Computed values

Calculations on the loss of one H atom from adsorbed NH2 to the Rh(100) surface, leaving NH* and H* with harmonic transition-state theory on optB88-vdW//rev-vdW-DF2 (remark: the same calculation in rev-vdW-DF2 missed its lab check on barriers) yield a log10 of the forward rate constant in s⁻¹ at 200 °C of 2.8, a log10 of the forward rate constant in s⁻¹ at 300 °C of 4.6, a log10 of the forward rate constant in s⁻¹ at 400 °C of 5.9 and a log10 of the reverse rate constant in s⁻¹ at 300 °C, per site at unit coverages of 2.2.

Calculations on breakdown of HCOOH* into HCO* and OH* on an Ru(0001) surface carrying a preadsorbed F layer of 11.8 atoms per nm² (slab area 1.02 × 10⁻¹⁴ cm² per cell) with harmonic transition-state theory on r2SCAN+rVV10//rev-vdW-DF2 (remark: the same calculation in rev-vdW-DF2 missed its lab check on clean surfaces' barriers; the barrier may be too high, as the path starts above the reactants' lowest state) yield a log10 of the forward rate constant in s⁻¹ at 200 °C of -8.3, a log10 of the forward rate constant in s⁻¹ at 300 °C of -4.8, a log10 of the forward rate constant in s⁻¹ at 400 °C of -2.2, a log10 of the reverse rate constant in s⁻¹ at 300 °C, per site at unit coverages of 6.8 and a log10 of the reactive sticking coefficient at 300 °C, neglecting site blocking by the layer of -9.5.

Calculations on the reaction Mo(CH2CHCH2)Cp(CO)2* → Mo(cyclo[CCHCHCHCH])(CH2CHCH2)(CO)2* + H* on Mo(321) precovered with 10.8 NH per nm² (slab area 1.67 × 10⁻¹⁴ cm² per cell) with harmonic transition-state theory on optB88-vdW//rev-vdW-DF2 (remark: the same calculation in rev-vdW-DF2 missed its lab check on clean surfaces' barriers; an adsorbed state may be short-lived; it may split as it lands; the barrier may be far too high, as the top wasn't joined to the reactant; no saddle, as the path falls straight to the products; may be too fast, as any rise to the separated fragments isn't counted) yield a log10 of the forward rate constant in s⁻¹ at 200 °C of 5.0, a log10 of the forward rate constant in s⁻¹ at 300 °C of 6.1 and a log10 of the forward rate constant in s⁻¹ at 400 °C of 6.8.

With harmonic transition-state theory on rev-vdW-DF2, we obtain for H2O* dissociation to OH* and H* on the Ir(111) surface with 1.9 preadsorbed EtCp ligands per nm² (slab area 1.61 × 10⁻¹⁴ cm² per cell) (remark: this method missed its lab check on clean surfaces' barriers) a log10 of the forward rate constant in s⁻¹ at 200 °C of 5.1, a log10 of the forward rate constant in s⁻¹ at 300 °C of 6.1, a log10 of the forward rate constant in s⁻¹ at 400 °C of 6.8, a log10 of the reverse rate constant in s⁻¹ at 300 °C, per site at unit coverages of 9.0 and a log10 of the reactive sticking coefficient at 300 °C, neglecting site blocking by the layer of -4.2.